Simulation summary

- amorphous indium gallium zinc oxide with an atomic ratio of In:Ga:Zn = 1:1:2, In atom (bonded to 6 O; 3.91 Å from the defect) at interstitial H (charge -1; as H on metal; nearest metals In at 1.8 Å, In at 1.9 Å, Zn at 2.2 Å, Zn at 2.9 Å and Zn at 3.2 Å): HSE06 on r2SCAN geometries (remark: such values missed their lab check, which had only other elements; a learned potential made the glass; usually not the lowest form at this charge; includes a lasting rearrangement of the glass) indium-115 quadrupolar coupling C_Q -208 MHz
- second intermediate in the aqueous cleavage of the Si-N bond of Si(OSiH3)2(OH)-NHSiH3 (a cluster model of silicon oxynitride) by HF, 3 further explicit waters, etchant at 1 mol/L, associative path; at this point: adduct: ωB97M-V/SMD//B3LYP-D4 Si–N(leaving group) Wiberg bond index 0.43, charge of the central Si in Knizia's intrinsic atomic orbital scheme 1.89 e, partial charge on the leaving nitrogen from intrinsic atomic orbital analysis -0.93 e, Si-F WBO (newly formed bond) 0.50
- a-Ta₂O₅ with an OH site density of 4.7 sites/nm², tetrakis(dimethylamido)hafnium adsorbed on a full inhibitor layer of butanethiol (bound by BuSH + OH* → C4H9S* + H2O; 3.1 per nm²), less one molecule per cell,, surface cell area 1.27 nm²: rev-vdW-DF2//r2SCAN+rVV10 (remark: not checked against measurements; one patch of a glass that a learned potential made; the slab has a lower form) molecular adsorption energy (negative if bound) -1.31 eV
- perovskite modification of LaScO₃, film orientation: (110), biaxial strain: 0%, SG: P-1, axes: pseudocubic, a ≤ b: PBEsol on r2SCAN+rVV10 geometries (remark: not checked against measurements) average Born effective charge of La along the a axis 3.96 e, average Born effective charge of La along the b axis 4.32 e, mean cc component of the Born effective charge tensor of La 4.32 e, average Born effective charge of Sc along the a axis 4.04 e, average Born effective charge of Sc along the b axis 4.05 e, mean cc component of the Born effective charge tensor of Sc 4.06 e
- monoclinic HfO2 (P21/c), Si on Hf's site, charge -2, no free-carrier scattering, averaged over directions: r2SCAN + T-matrix and Boltzmann transport (remark: this method missed its lab check on dopants that give free carriers; the defect's scattering is probably a little low; the host's anharmonic force constants fit less well than usual) defect density threshold for 10% suppression of κ_ph at T = 300 K 4.5e+19 per cm³, defect density threshold for 50% suppression of κ_ph at T = 300 K 6.3e+20 per cm³
- vacancy-compensated Er-doped Pca2₁ HfO₂, Er on 6.25% of cation sites and vacancies on 1.56% of O sites, 0 GPa, one Hf₃₀Er₂O₆₃ quasirandom supercell, spatially uniform +P to −P switching, tetragonal pathway: DFT-PBEsol (remark: not checked against measurements; the tetragonal structure is distorted) energy barrier for polarization reversal 62.2 meV per formula unit, energy of the switched state referenced to the as-built state, dopants staying on the same sites 14.2 meV per formula unit, P_s along c (ΔP/2) 49.8 μC/cm²
- Br adsorbed on clean Al(110), coverage 6.7 nm⁻², 0.90 nm² supercell: r2SCAN+rVV10 Q_Bader (mean) of added Br bound to 2 Al -0.81 e, ⟨d(Br–Al)⟩ for added Br bonded to 2 Al 2.521 Å
- amorphous In-Ga-Zn oxide (In:Ga:Zn = 3:1:2), O atom (neighbours Zn at 1.90 Å (which has 4 O), Zn at 1.92 Å (4 O), Zn at 1.93 Å (4 O), In at 2.25 Å (5 O); 2.66 Å from the defect) at interstitial H (charge -1; as H on metal; nearest metals In at 1.8 Å, Ga at 2.2 Å, Zn at 2.3 Å, In at 3.1 Å and In at 3.3 Å): HSE06 ΔSCF on r2SCAN geometries (remark: not checked against measurements; a learned potential made the glass; usually not the lowest form at this charge; without the cell's charged background, about 0.2 eV higher per unit of positive charge) O 1s core-level binding energy shift relative to the O average in the defect-free film -0.32 eV
- N on O's site in amorphous InGaZnO4 of low density (4.75 g/cm³), at an O site originally bonded to Ga at 1.81 Å, In at 2.05 Å, In at 2.21 Å, Fermi level at the conduction band minimum, against ½N2 and ½O2: DD-PBE0 (remark: a learned potential made the glass; not checked against measurements, and a related check on crystals missed; a single hole may be bound too weakly; one site in one model; may include the glass's own relaxation) charged-state formation energy (q = 0) 4.50 eV
- gaseous Pt(C2H4)(CO)2, name: dicarbonyl(ethylene)platinum: binary-encounter-Bethe (BEB) theory on Hartree-Fock orbitals with an ωB97M-V threshold (remark: not checked against measurements; Hartree-Fock's electronic state may differ from DFT's) total electron ionization cross section at 70 eV 15.7 Å², total electron ionization cross section at 100 eV 15.7 Å², total electron ionization cross section at 200 eV 13.0 Å², total electron ionization cross section at 500 eV 7.95 Å², total electron ionization cross section at 1000 eV 4.89 Å²
- amorphous Si3N4 with 4.3 NH2 and 4.3 NH per nm², reaction [C8H17O3P]H* + MoCl5 → [C8H17O3P]MoCl4* + HCl at a full inhibitor layer of octylphosphonic acid (bound by OctPO3H2 + NH2* → PC8H18O3* + NH3; 4.3 per nm²), 1.16 nm² cell, gas at 10 Pa: transition-state theory on rev-vdW-DF2//r2SCAN+rVV10 (remark: not checked against measurements; a chelated product may be lower; from a constrained structure, not a true saddle; its edge-sharing tetrahedra may be unusually reactive; one patch of a glass that a learned potential made; the products lie above the transition state; the slab has a lower form; with estimated vibrations) log10 of the net turnover frequency in s⁻¹ at 250 °C, neglecting competing reactions -21.3, log10 of the net turnover frequency in s⁻¹ at 400 °C, neglecting competing reactions -17.0, log10 of the net turnover frequency in s⁻¹ at 550 °C, neglecting competing reactions -14.2
- Al(CH₃)₃ + HCOOH → Al(HCOO)(CH₃)₂ + CH₄ (gas-phase protonolysis): ωB97X-D3(BJ) reaction entropy change ΔS at 298 K and a pressure of 1 bar -45.5 J/(mol K), zero-point energy difference (products minus reactants) 2.8 kJ mol⁻¹
- gas-phase dissociative electron attachment e⁻ + 1-C6H12 → CH3CH2CH2CHCHCH2⁻ + H, parent molecule: 1-hexene: r2SCAN-D4//ωB97X-D3(BJ) (remark: not checked against measurements) 0 K thermochemical threshold energy 2.88 eV
- amorphous ternary oxide containing indium and gallium in a mole ratio of 3 to 1, O atom (bonded to 3 In and 1 Ga; 3.90 Å from the defect) at interstitial H (charge -1; as H on metal; nearest metals Ga at 1.5 Å, Ga at 3.0 Å, In at 3.0 Å, Ga at 3.1 Å and Ga at 3.2 Å): LAK on r2SCAN geometries (remark: such values missed their lab check; a learned potential made the glass; usually not the lowest form at this charge) C_Q(¹⁷O) 1.68 MHz
- p(2×2) asymmetric-dimer structure of clean Si(100), SiH4 adsorbed, 1.18 nm² periodic slab, gas held at 10 Pa: transition-state theory on HSE06-D3(BJ)//r2SCAN+rVV10 (remark: not checked against measurements) log10 of the equilibrium fractional coverage by the intact molecule at 250 °C, ignoring reactions -5.6
- electron-impact cracking of WCl₂Br₂ gas to WClBr₂⁺ + Cl + 2e⁻: B2GP-PLYP-D3(BJ)//ωB97X-D3(BJ) (remark: not checked against measurements; a ground state's spin is unsure) 0 K thermochemical threshold energy 11.89 eV
- Ga-doped wurtzite Al₀.₆₇Sc₀.₃₃N with Ga on 8.33% of cation sites, (0001) film, +2% epitaxial strain, one Al₂₈Sc₁₆Ga₄N₄₈ SQS supercell, single-domain state: DFT-PBEsol (remark: not checked against measurements) elastic modulus C11 279 GPa, elastic modulus C12 139 GPa, elastic modulus C13 128 GPa, elastic modulus C33 143 GPa, elastic modulus C44 108 GPa
- NH₃* on Si-terminated IrSi(011) (setting with b < a < c): rev-vdW-DF2 (remark: this method missed its lab check on binding energies) ΔG of adsorption at 200 °C and a pressure of 10 Pa, harmonic adsorbate model -0.11 eV, ΔG of adsorption at 300 °C and a pressure of 10 Pa, harmonic adsorbate model 0.11 eV, ΔG of adsorption at 400 °C and a pressure of 10 Pa, harmonic adsorbate model 0.33 eV
- a-SiO₂ with an OH site density of 4.1 sites/nm², dimethylbis(methylcyclopentadienyl)hafnium adsorbed on a full inhibitor layer of bis(dimethylamino)dimethylsilane (bound by SiMe2(NMe2)2 + H* → SiC4H12N* + C2H7N; 2.1 per nm²), less one molecule per cell,, surface cell area 1.45 nm²: transition-state theory on optB88-vdW//r2SCAN+rVV10 (remark: not checked against measurements; one patch of a glass that a learned potential made; the reference layer relaxed to a lower form; the slab has a lower form; with estimated vibrations) molecular desorption activation energy from the local Arrhenius slope at 250 °C 1.12 eV, log10 of the molecular desorption rate constant in s⁻¹ at 150 °C 5.0, log10 of the molecular desorption rate constant in s⁻¹ at 250 °C 7.6, log10 of the molecular desorption rate constant in s⁻¹ at 350 °C 9.3
- O-precovered Ru(0001) (0.25 ML, hcp sites, 2×2), surface O atom (bonded to 3 Ru, and to Mo of the adsorbate; 0.4 Å above the adsorbate-free surface's top heavy atom) beside the adsorbed product of the step MoO2Cl2 → MoO2Cl* + Cl*, adsorbate coverage of 0.99 per nm²: r2SCAN on r2SCAN+rVV10 geometries (remark: the product may have lower forms) ground-state QTAIM charge of O -0.99 e, Bader charge of O with the core hole (hole charge included) -0.71 e
- metal-ferroelectric-metal stack of (001)-oriented P4mm PbTiO₃ and Pt(001) electrodes at zero bias, 13 cation planes thick, ending in TiO2, fcc Pt strained to fit the film, abrupt single-domain model, planes counted from the interface that the polarization points away from: r2SCAN+rVV10 (remark: not checked against measurements) out-of-plane polar displacement of cations relative to anions in cation layer 7 0.31 Å, out-of-plane polar displacement of cations relative to anions in cation layer 8 0.41 Å, out-of-plane polar displacement of cations relative to anions in cation layer 9 0.31 Å, out-of-plane polar displacement of cations relative to anions in cation layer 10 0.41 Å, out-of-plane polar displacement of cations relative to anions in cation layer 11 0.31 Å, out-of-plane polar displacement of cations relative to anions in cation layer 12 0.36 Å
- amorphous ternary oxide containing indium and gallium in a mole ratio of 1 to 1, In atom (neighbours O at 2.09, 2.10, 2.13 and 2.29 Å; nearest metal Ga at 3.10 Å; 1.94 Å from the defect) with the most spin in its sphere at an O vacancy (charge +1; the missing O was bonded to 1 In and 2 Ga; nearest metals Ga at 1.7 Å, In at 1.9 Å, Ga at 2.5 Å, Ga at 3.3 Å and In at 3.4 Å): LAK on r2SCAN geometries (remark: a learned potential made the glass; this form is never the stable one in HSE06) spin-up minus spin-down s-electron count in the atomic PAW sphere 0.073 electrons, l = 1 projected spin population in the atom's PAW augmentation sphere 0.090 electrons, d contribution to the atomic spin moment inside the PAW sphere 0.007 electrons
- H_i defect in amorphous In-Ga-Zn oxide, cation ratio In:Ga:Zn = 10:1:1: HSE06 (relaxed in HSE06) (remark: a learned potential made the glass; not checked against measurements; the RPA puts such levels lower in energy; some of its traps are shallow in r2SCAN, and may ionise in a larger cell) spread (1σ) of the +1/-1 defect transition level over sites, once any downhill hop has occurred in each charge state 0.25 eV
- p(2×2) asymmetric-dimer structure of clean Ge(100), reaction SiH4 → SiH3* + H*, surface cell area 1.28 nm²: rev-vdW-DF2//r2SCAN+rVV10 (remark: r2SCAN+rVV10 missed its lab check on barriers; a lower path may exist) energy barrier with respect to the adsorbed state 0.67 eV, transition-state energy relative to the separated reactants 0.38 eV